Task: estimate the r2SCAN+U result for manganese(IV) selenite (space group P2_1/c).
Answer: net magnetization 0.33 Bohr magnetons per atom